Calculations on triclinic C10H18Cl2CoN6 (P-1, triclinic) with r2SCAN+rVV10 shifted to the HSE06 gap yield a direct optical absorption onset E_onset at 1 μm⁻¹ of 3.93 eV, a calculated excess of the optical onset over the energy gap of 0.01 eV, a direct optical absorption onset E_onset at 10 μm⁻¹ of 4.32 eV, a direct absorption coefficient at 589 nm of 0.00 per μm and an ideal solar conversion efficiency of a 0.5 micron thick PV cell without phonon-assisted absorption of 0.1 %.
Calculations on monoclinic C6H6ClN5 (P2_1, monoclinic) with r2SCAN+rVV10 shifted to the HSE06 gap yield a direct optical absorption onset E_onset at 1 μm⁻¹ of 3.95 eV, a calculated excess of the optical onset over the energy gap of 0.02 eV, a direct optical absorption onset E_onset at 10 μm⁻¹ of 4.05 eV, a direct absorption coefficient at 589 nm of 0.00 per μm and an ideal solar conversion efficiency of a 0.5 micron thick PV cell without phonon-assisted absorption of 0.0 %.
Calculations on trigonal Fr2PbF6 (P-3m1, trigonal) with r2SCAN shifted to the HSE06 gap yield a direct optical absorption onset E_onset at 1 μm⁻¹ of 5.71 eV, a calculated excess of the optical onset over the energy gap of 0.12 eV, a direct optical absorption onset E_onset at 10 μm⁻¹ of 5.96 eV, a direct absorption coefficient at 589 nm of 0.00 per μm and an ideal solar conversion efficiency of a 0.5 micron thick PV cell without phonon-assisted absorption of 0.0 %.
Calculations on NaCa2NpO6 (R3) with r2SCAN shifted to the HSE06 gap yield a direct optical absorption onset E_onset at 1 μm⁻¹ of 3.30 eV, a calculated excess of the optical onset over the energy gap of 0.02 eV, a direct optical absorption onset E_onset at 10 μm⁻¹ of 4.34 eV, a direct absorption coefficient at 589 nm of 0.00 per μm and an ideal solar conversion efficiency of a 0.5 micron thick PV cell without phonon-assisted absorption of 1.6 %.
With r2SCAN+U shifted to the HSE06 gap, we obtain for AgCoF5 (C2/c) a direct optical absorption onset E_onset at 1 μm⁻¹ of 2.97 eV, a calculated excess of the optical onset over the energy gap of 0.13 eV, a direct optical absorption onset E_onset at 10 μm⁻¹ of 3.63 eV, a direct absorption coefficient at 589 nm of 0.00 per μm and an ideal solar conversion efficiency of a 0.5 micron thick PV cell without phonon-assisted absorption of 4.7 %.
With r2SCAN+rVV10 shifted to the HSE06 gap, we obtain for SrC4O4·3H2O (P-1) a direct optical absorption onset E_onset at 1 μm⁻¹ of 4.07 eV, a calculated excess of the optical onset over the energy gap of 0.20 eV, a direct optical absorption onset E_onset at 10 μm⁻¹ of 4.69 eV, a direct absorption coefficient at 589 nm of 0.00 per μm and an ideal solar conversion efficiency of a 0.5 micron thick PV cell without phonon-assisted absorption of 0.0 %.
Calculations on monoclinic MgFe3O(PO4)3 (P2_1/m, monoclinic) with r2SCAN+U shifted to the HSE06 gap yield a direct optical absorption onset E_onset at 1 μm⁻¹ of 3.62 eV, a calculated excess of the optical onset over the energy gap of 0.35 eV, a direct optical absorption onset E_onset at 10 μm⁻¹ of 3.95 eV, a direct absorption coefficient at 589 nm of 0.00 per μm and an ideal solar conversion efficiency of a 0.5 micron thick PV cell without phonon-assisted absorption of 0.8 %.
With r2SCAN shifted to the HSE06 gap, we obtain for orthorhombic La2Hf2O7 (lanthanum hafnate) (Cmc2_1, orthorhombic) a direct optical absorption onset E_onset at 1 μm⁻¹ of 5.84 eV, a calculated excess of the optical onset over the energy gap of 0.16 eV, a direct optical absorption onset E_onset at 10 μm⁻¹ of 6.24 eV, a direct absorption coefficient at 589 nm of 0.00 per μm and an ideal solar conversion efficiency of a 0.5 micron thick PV cell without phonon-assisted absorption of 0.0 %.
Calculations on monoclinic Cs6H2Br3F (C2/m, monoclinic) with r2SCAN+rVV10 shifted to the HSE06 gap yield a direct optical absorption onset E_onset at 1 μm⁻¹ of 4.38 eV, a calculated excess of the optical onset over the energy gap of 0.13 eV, a direct optical absorption onset E_onset at 10 μm⁻¹ of 4.76 eV, a direct absorption coefficient at 589 nm of 0.00 per μm and an ideal solar conversion efficiency of a 0.5 micron thick PV cell without phonon-assisted absorption of 0.0 %.
With r2SCAN+rVV10 shifted to the HSE06 gap, we obtain for orthorhombic WO(P2O7) (Pnma, orthorhombic) a direct optical absorption onset E_onset at 1 μm⁻¹ of 3.75 eV, a calculated excess of the optical onset over the energy gap of 0.11 eV, a direct optical absorption onset E_onset at 10 μm⁻¹ of 4.82 eV, a direct absorption coefficient at 589 nm of 0.00 per μm and an ideal solar conversion efficiency of a 0.5 micron thick PV cell without phonon-assisted absorption of 0.3 %.
Calculations on monoclinic KCu2H3P2O8F2 (C2/m, monoclinic) with r2SCAN shifted to the HSE06 gap yield a direct optical absorption onset E_onset at 1 μm⁻¹ of 4.29 eV, a calculated excess of the optical onset over the energy gap of 0.06 eV, a direct optical absorption onset E_onset at 10 μm⁻¹ of 4.34 eV, a direct absorption coefficient at 589 nm of 0.00 per μm and an ideal solar conversion efficiency of a 0.5 micron thick PV cell without phonon-assisted absorption of 0.0 %.
With r2SCAN shifted to the HSE06 gap, we obtain for RbBe2B2O4(BO3) (Pmn21) a direct optical absorption onset E_onset at 1 μm⁻¹ of 7.06 eV, a calculated excess of the optical onset over the energy gap of 0.40 eV, a direct optical absorption onset E_onset at 10 μm⁻¹ of 8.40 eV, a direct absorption coefficient at 589 nm of 0.00 per μm and an ideal solar conversion efficiency of a 0.5 micron thick PV cell without phonon-assisted absorption of 0.0 %.
Calculations on rhombohedral DyHBr2 (R3m, rhombohedral) with r2SCAN+rVV10 shifted to the HSE06 gap (remark: 4f levels left out) yield a direct optical absorption onset E_onset at 1 μm⁻¹ of 4.76 eV, a calculated excess of the optical onset over the energy gap of 0.12 eV, a direct optical absorption onset E_onset at 10 μm⁻¹ of 4.92 eV, a direct absorption coefficient at 589 nm of 0.00 per μm and an ideal solar conversion efficiency of a 0.5 micron thick PV cell without phonon-assisted absorption of 0.0 %.
With r2SCAN+rVV10 shifted to the HSE06 gap, we obtain for orthorhombic CsNaHfS3 (Cmcm, orthorhombic) a direct optical absorption onset E_onset at 1 μm⁻¹ of 3.28 eV, a calculated excess of the optical onset over the energy gap of 0.35 eV, a direct optical absorption onset E_onset at 10 μm⁻¹ of 3.39 eV, a direct absorption coefficient at 589 nm of 0.00 per μm and an ideal solar conversion efficiency of a 0.5 micron thick PV cell without phonon-assisted absorption of 2.8 %.
With r2SCAN shifted to the HSE06 gap, we obtain for orthorhombic Cu17Mg7O24 (Pmm2, orthorhombic) a direct optical absorption onset E_onset at 1 μm⁻¹ of 3.36 eV, a calculated excess of the optical onset over the energy gap of 0.58 eV, a direct optical absorption onset E_onset at 10 μm⁻¹ of 3.63 eV, a direct absorption coefficient at 589 nm of 0.00 per μm and an ideal solar conversion efficiency of a 0.5 micron thick PV cell without phonon-assisted absorption of 2.6 %.
With r2SCAN shifted to the HSE06 gap, we obtain for tetragonal RbTlMgF4 (I4mm, tetragonal) a direct optical absorption onset E_onset at 1 μm⁻¹ of 5.35 eV, a calculated excess of the optical onset over the energy gap of 0.00 eV, a direct optical absorption onset E_onset at 10 μm⁻¹ of 5.36 eV, a direct absorption coefficient at 589 nm of 0.00 per μm and an ideal solar conversion efficiency of a 0.5 micron thick PV cell without phonon-assisted absorption of 0.0 %.